Calculated properties

[r2SCAN+U] Ni1 O6 Ti1 Y2 (#146): formation energy = -3.22 eV/atom
[r2SCAN meta-GGA] Al1 Ca1 Ir2 Zr1 (#119): absorption of a small sphere in water (400 to 700 nm) = 14 μm²/μm³, absorption of a small sphere in water (700 to 1350 nm) = 6.8 μm²/μm³
[r2SCAN+rVV10] YAg5Te4 (Immm): mean Bader basin volume (Ag) = 23.0 Å³, mean Bader basin volume (Y) = 16.9 Å³, mean Bader basin volume (Te) = 35.3 Å³
[r2SCAN meta-GGA] Ir1 Mg2 O8 Rh1 (#65): site moments (Rh) = 0.73 μB, site moments (Ir) = 0.05 μB
[r2SCAN meta-GGA] MgIr4B4 (P42/n), 193Ir Mössbauer spectrum: isomer shift against Ir metal (Ir) = 0.01 mm/s
[r2SCAN meta-GGA] Fe3 Ga4 Zr2 (#69): plasma frequency = 3.65 eV, rms Fermi velocity = 4.79 ×10⁵ m/s, resistivity times mean free path = 18.7 ×10⁻¹⁶ Ω m², lowest plasma frequency = 2.89 eV, highest plasma frequency = 4.00 eV, resistivity times mean free path along best axis = 15.6 ×10⁻¹⁶ Ω m²
[r2SCAN meta-GGA] Pd1 Ru1 Sn1 Zn1 (#47): volume = 15.4 Å³/atom
[r2SCAN meta-GGA] Co1 Cu3 Ge4 La2 (#115): mean Bader charge (La) = 1.53 e, mean Bader charge (Co) = -0.10 e, mean Bader charge (Cu) = -0.29 e, mean Bader charge (Ge) = -0.52 e
[r2SCAN+rVV10 shifted to the HSE06 gap] Cl5 Nb1 O1 Rb2 (#107): refractive index at 589 nm (across c) = 1.89, refractive index at 589 nm (along c) = 1.83
[r2SCAN+rVV10] FrYbSe2 (R-3m): sizes of spin moments (with spin-orbit coupling, Yb) = 0.61 μB
[r2SCAN meta-GGA] C1 Sb1 Sc3 (#221): interband ε2 (0.5 eV) = 6.9, interband ε2 (0.75 eV) = 12, interband ε2 (1 eV) = 26, interband ε2 (1.25 eV) = 20, interband ε2 (1.5 eV) = 15, interband ε2 (2 eV) = 8.4
[r2SCAN+rVV10] C16H11NOS2 (#2): electrons per atom (filled shells, N 2p) = 3.5, band centre from the valence band top (filled shells, N 2p) = -3.31 eV, electrons per atom (filled shells, S 3p) = 3.7, band centre from the valence band top (filled shells, S 3p) = -3.06 eV